{"formula": "gaseous Zn(OEt)", "case": "name: ethoxozinc", "xc": "binary-encounter-Bethe (BEB) theory on G0W0 levels//ωB97X-D3(BJ)", "remark": "not checked against measurements", "total electron-impact ionization cross section at 10 eV [Å²]": 0.218, "total electron-impact ionization cross section at 12 eV [Å²]": 0.782, "total electron-impact ionization cross section at 15 eV [Å²]": 1.84, "total electron-impact ionization cross section at 20 eV [Å²]": 3.99, "total electron-impact ionization cross section at 30 eV [Å²]": 7.22, "total electron-impact ionization cross section at 50 eV [Å²]": 10.1}
{"formula": "Ta-doped Rh(111)/bilayer graphene coincidence interface", "case": "one solute in every 0.81 nm², 13:16 surface cells coincident, 13.9° twist, graphene lattice strained by -1.6% and -1.6%", "xc": "RPBE+D4", "remark": "the same calculation in r2SCAN missed its lab check; an idealized interface, with no sites tried inside the graphene; its dispersion energy is unsure; its electronic state is unsure", "Rice-Wang change in the work of separation per solute atom (negative if embrittling) (solute on the graphene fracture surface) [eV]": 8.94}
{"formula": "dissociation of adsorbed Ir(C2H4)2(acac) into adsorbed Ir(C2H4)2 and adsorbed acetylacetonate on the (100) surface of Ir", "case": "acac: acetylacetonate", "xc": "rev-vdW-DF2", "remark": "this method puts whole depositions too far uphill; a bond is so stretched that an adsorbate may be little more than its pieces", "reaction energy (each species adsorbed separately) [eV]": -1.17}
{"formula": "AlN", "case": "vacancy–Ge complex (Vac(N)–Ge(Al)), charge +1, spin 1/2, about Cs symmetry, nucleus: N with 3 Al at 1.90 to 1.92 Å and 1 Ge at 1.93 Å, 1.93 Å from the atom with the most spin, mean of 2 alike", "xc": "PBEsol on HSE06 geometries", "isotropic ¹⁴N hyperfine coupling a [MHz]": 14.1, "axial ¹⁴N hyperfine coupling b (A∥ = a + 2b) [MHz]": 2.51, "quadrupole coupling eQVzz/h of ¹⁴N [MHz]": 1.71, "net spin on the atom (in its Voronoi cell) [electrons]": 0.050}
{"formula": "polar orthorhombic HfO2 (space group 29) with cation-site Sc at 6.25% and compensating O vacancies on 1.56% of the O sublattice", "case": "biaxially strained (+1%) (001) film, single Hf30Sc2O63 SQS, coherent polarization reversal, O-crossing path through Pbcm (cation planes traversed)", "xc": "HSE06 on r2SCAN+rVV10 geometries", "calculated band gap (at the transition state) [eV]": 4.9}
{"formula": "clean Si(001)-2×1", "case": "band of the antisymmetric Si-Cl stretch of Cl bonded to Si (2 modes per cell) at the reacting site after the step SiHCl3(g) → SiCl3* + H* (at the two atoms of one dimer (bare Si and bare Ge)), 2.4 nm² cell", "xc": "r2SCAN+rVV10", "remark": "the product may have lower forms", "harmonic wavenumber of the band's lowest mode [cm-1]": 557, "harmonic wavenumber of the band's highest mode [cm-1]": 582, "harmonic wavenumber (as seen by a field normal to the surface) [cm-1]": 581, "harmonic wavenumber (as seen by a field parallel to the surface) [cm-1]": 565}
{"formula": "anatase TiO2", "sg": "I41/amd, No. 141", "case": "Fe incorporated on the Ti sublattice (Fe(Ti)), spin magnetic moments of 4 and 3 μB in charge states +2 and +1, respectively", "xc": "HSE06", "remark": "the same atoms are lower as another defect; the spin is unsure", "mass-weighted displacement ΔQ between the charge states (+2/+1) [amu^½ Å]": 2.20, "largest displacement of an atom between the charge states (+2/+1) [Å]": 0.22}
{"formula": "N-for-O substitution at the (010)-plane 180° ferroelectric domain wall in o-phase (Pca2_1) HfO2", "case": "with the tetragonal pattern reversed and the polar layers in register, which is locally Pbca, at -2% biaxial strain across the polar axis, charge -1, defect at (0.25, 0.75, 0.25) of the non-polar parent's cell, 3-fold O site, one defect per 52 Å² of wall, wall moving with oxygen crossing the cation plane", "xc": "LDA on r2SCAN+rVV10 geometries", "remark": "not checked against measurements; uncorrected for its images' field, which can attract the wall", "barrier for the wall to step through the defect (easier direction) [eV]": 0.752, "barrier for the wall to step through the defect (harder direction) [eV]": 0.781, "highest overall climb for the wall to pass the defect (easier direction) [eV]": 0.807, "highest overall climb for the wall to pass the defect (harder direction) [eV]": 0.836}
{"formula": "amorphous InGaO_x (In/Ga = 3/1)", "case": "O atom (bonded to 2 In and 1 Ga; 2.67 Å from the defect) at an O vacancy with one H 3.6 Å away (charge -1; as H on metal; the missing O was bonded to 3 In and 1 Ga; the metals nearest to the vacant site are Ga at 1.3 Å, In at 1.7 Å, In at 2.6 Å, In at 2.6 Å and In at 3.7 Å)", "xc": "LAK on r2SCAN geometries", "remark": "such values missed their lab check; a learned potential made the glass; metals trap two of the electrons, and in HSE06 such forms are almost never as stable as charge +1", "quadrupole coupling C_Q of ¹⁷O [MHz]": 5.12}
{"formula": "near-interface V_O for SiO2 on the polar c-plane faces of 4H-SiC", "case": "3.1 Å into the amorphous SiO2 from interface 1, the Si face, (0001), of 4H-SiC against SiO2, total charge 0, reaction: Si-Si + HF → Si-F + H-Si", "xc": "r2SCAN + harmonic transition-state theory", "remark": "one path at one site in one model; only H's modes are counted, with one too many at the saddle; no tunnelling; not checked against measurements", "kinetic isotope effect on the forward rate, hydrogen over deuterium (at 125 °C)": 2.0, "kinetic isotope effect on the forward rate, hydrogen over deuterium (at 400 °C)": 1.4, "kinetic isotope effect on the reverse rate, hydrogen over deuterium (at 125 °C)": 1.7, "kinetic isotope effect on the reverse rate, hydrogen over deuterium (at 400 °C)": 1.3}
{"formula": "reaction Ti(CH3)Cl3* → Ti(CH3)Cl2* + Cl* on Al-terminated γ-TiAl(110) precovered with 17.5 Al per nm²", "case": "surface cell area 1.37 nm²", "xc": "optB88-vdW//rev-vdW-DF2", "remark": "the same calculation in rev-vdW-DF2 missed its lab check on clean surfaces' barriers; DFT didn't follow the whole path; it binds differently on the clean surface", "energy of the transition state less that on the clean surface, both relative to the gas [eV]": 1.39}
{"formula": "amorphous InZnO_x (In/Zn = 2/1)", "case": "Zn atom (neighbours O at 1.94, 1.95 and 1.99 Å; H at 1.80 Å; nearest metal Zn at 2.92 Å; 1.8 Å from the defect) at an O vacancy holding one H (charge -1; as H on metal; the missing O was bonded to 2 In and 2 Zn; nearest metals Zn at 1.8 Å, In at 1.8 Å, Zn at 2.3 Å, In at 2.3 Å and Zn at 3.3 Å)", "xc": "r2SCAN", "remark": "such values missed their lab check; a learned potential made the glass; the structure isn't a minimum in HSE06; it may ionize in a larger cell; metals trap two of the electrons, and in HSE06 such forms are almost never as stable as charge +1", "quadrupole coupling C_Q of ⁶⁷Zn [MHz]": 31.1, "field-gradient asymmetry η": 0.53}
{"formula": "In-Ga-Zn oxide (amorphous, 1:4:1 metal atomic ratio)", "case": "Ga atom (with a share of the trapped electrons; neighbours O at 1.87, 1.89 and 1.90 Å; nearest metal Ga at 2.59 Å; 1.54 Å from the defect) at an O vacancy (charge 0; the missing O was bonded to 2 Ga and 1 Zn; nearest metals Ga at 1.5 Å, Ga at 1.6 Å, Zn at 2.2 Å, Zn at 3.6 Å and Zn at 3.6 Å)", "xc": "HSE06 ΔSCF on r2SCAN geometries", "remark": "not checked against measurements; a learned potential made the glass", "core-level Ga 2p binding-energy shift (relative to its element's mean in the defect-free film) [eV]": -0.33}
{"formula": "aqueous conversion of [Pb(C2H5O7P2)(H2O)3]⁻ (roughly square pyramidal, singlet, ligand bound by 2 phosphoryl O, protonated at alcohol O and phosphoryl O) to [Pb(C2H5O7P2)]⁻ (trigonal pyramidal, singlet, ligand bound by 3 phosphoryl O, protonated at alcohol O and phosphoryl O)", "case": "balanced by liquid water; ligand, in any protonation state: 1-hydroxyethane-1,1-diphosphonate", "xc": "PBE0-D3(BJ)/SMD//B3LYP-D4 with no outer waters", "remark": "not checked against measurements", "standard Gibbs energy change at 25 °C [kJ/mol]": -23.6}
{"formula": "selenium-doped SiGe (F-43m) with a dopant concentration of 7.3×10²⁰ atoms/cm³ (3.12% of the silicon replaced)", "case": "ordered alloy host, periodically repeated neutral impurities of -43m point symmetry, r2SCAN lattice of the dopant-free host", "xc": "r2SCAN", "remark": "not checked against measurements", "mean nearest-neighbor distance of Se [Å]": 2.602, "displacement of Se from the lattice site [Å]": 0.00, "mean nearest-neighbor distance of the replaced atom in the undoped host [Å]": 2.402, "mean linear lattice strain if the cell were freed [%]": 0.200, "linear lattice strain per dopant density [Å³]": 2.73, "calculated change in the band gap from the dopants' lattice strain alone [eV]": 0.009}
{"formula": "the reaction SiH2Cl2* → SiHCl2* + H* on Si-terminated NiSi2(111) precovered with 15.6 Ni per nm²", "case": "1.15 nm² cell", "xc": "rev-vdW-DF2", "remark": "this method missed its lab check on clean surfaces' barriers; an adsorbed state may be short-lived; it may split as it lands; the top lies below the separated reactants or products", "activation barrier from the adsorbed reactant [eV]": 0.08}
{"formula": "free-standing (001) slab of tetragonal (P42/nmc) ZrO2 with 2 cation layers", "case": "indexed with a = 3.6 Å, b = 3.6 Å, c = 5.2 Å, coverage of 2 H2O per 26 Å² on each surface", "xc": "r2SCAN+rVV10", "remark": "not checked against measurements; it may have no barrier to the lower form; only metastable", "polar displacement of the cations relative to the anions in the film's middle (in-plane magnitude) [Å]": 0.032, "polar displacement of the cations relative to the anions in the film's middle (out-of-plane magnitude) [Å]": 0.007}
{"formula": "amorphous InGaO_x (In/Ga = 1/1)", "case": "In atom (bonded to 5 O; to 6 O without the defect; 3.68 Å from the defect) at an O vacancy with one H 3.7 Å away (charge -1; as H on metal; the missing O was bonded to 1 In and 2 Ga; the metals nearest to the vacant site are In at 1.5 Å, In at 2.0 Å, In at 2.4 Å, In at 3.3 Å and Ga at 3.3 Å)", "xc": "r2SCAN", "remark": "such values missed their lab check, which had only other elements; a learned potential made the glass; it may ionize in a larger cell; metals trap two of the electrons, and in HSE06 such forms are almost never as stable as charge +1", "quadrupole coupling C_Q of ¹¹⁵In [MHz]": 274, "field-gradient asymmetry η": 0.65}
{"formula": "gaseous SbCl3(SMe2)", "case": "name: trichloro(dimethyl sulfide)antimony", "xc": "ωB97X-D3(BJ)", "zero-point energy [eV]": 2.217}
{"formula": "amorphous In-Zn oxide (In:Zn = 1:5)", "case": "Zn atom (neighbours O at 1.91, 1.96 and 2.13 Å; H at 1.79 Å; nearest metal Zn at 2.67 Å; 1.79 Å from the defect) at an O vacancy holding one H (charge -1; as H on metal; the missing O was bonded to 1 In and 3 Zn; nearest metals Zn at 1.8 Å, Zn at 2.0 Å, Zn at 2.2 Å, In at 2.7 Å and Zn at 3.0 Å)", "xc": "LAK ΔSCF on r2SCAN geometries", "remark": "not checked against measurements; a learned potential made the glass; it may ionize in a larger cell; metals trap two of the electrons, and in HSE06 such forms are almost never as stable as charge +1; includes a lasting rearrangement of the glass; without the cell's charged background, about 0.2 eV higher per unit of positive charge", "core-level Zn 2p binding-energy shift (relative to its element's mean in the defect-free film) [eV]": 0.52}
{"formula": "In-Ga-Zn oxide (amorphous, 1:1:4 metal atomic ratio)", "case": "H atom (of a hydroxyl; nearest O at 0.985 and 1.94 Å; its O has Zn at 2.03 Å (which has 4 O), Zn at 2.04 Å (4 O), Zn at 2.14 Å (4 O)) at interstitial H (charge -1; as a hydroxyl; nearest metals Zn at 2.5 Å, Zn at 2.5 Å, Zn at 2.5 Å, Zn at 2.8 Å and Ga at 3.2 Å)", "xc": "HSE06 on r2SCAN geometries", "remark": "such values missed their lab check, which had only other elements; a learned potential made the glass; it may ionize in a larger cell; metals trap two of the electrons, and in HSE06 such forms are almost never as stable as charge +1", "quadrupole coupling C_Q of ²H [MHz]": 0.238, "field-gradient asymmetry η": 0.02}
{"formula": "Si-terminated TaSi2(10-12) with F at the transition state for inward diffusion", "case": "9.8 at./nm² of adsorbed F (10 per simulation cell), path linking the weakest-bound atom's most stable surface and subsurface (to 2.15 Å depth) sites, others as surface spectators", "xc": "rev-vdW-DF2", "remark": "the layer reconstructs the surface, and other reconstructions may be lower; the saddle leads to a state with another adatom moved", "height of F above the clean surface's top atoms [Å]": -1.92, "distance from F to the nearest Si [Å]": 1.77, "distance from F to the nearest Ta [Å]": 2.05, "distance from F to the nearest other F of the layer [Å]": 3.96, "Bader charge of F [e]": -0.94}
{"formula": "an O vacancy near the interface of Al2SiO5 on GaN(0001)", "case": "2.6 Å into the amorphous Al2SiO5 from interface 1, the Ga face, (0001), of GaN against Al2SiO5, at a site bonded to 2 Si, Fermi level at the VBM of GaN, against O2 molecules", "xc": "r2SCAN", "remark": "one site in one model; a nearby site is lower; a lower state of another sort isn't counted; not checked against measurements", "formation energy (charge 0) [eV]": 5.65}
{"formula": "In-Ga-Zn oxide (amorphous, 2:1:3 metal atomic ratio)", "case": "Zn atom (bonded to 4 O; 3.02 Å from the defect) at interstitial H (charge +1; as a hydroxyl; nearest metals Zn at 2.4 Å, In at 2.7 Å, In at 2.7 Å, Zn at 2.9 Å and Zn at 3.0 Å)", "xc": "r2SCAN", "remark": "not checked against measurements; a learned potential made the glass; without the cell's charged background, about 0.2 eV higher per unit of positive charge; with the core hole its sign may differ", "initial-state Zn 1s binding-energy shift (relative to its element's mean in the defect-free film) [eV]": -0.03, "initial-state Zn 1s binding-energy shift (relative to the same atom without the defect) [eV]": 0.07}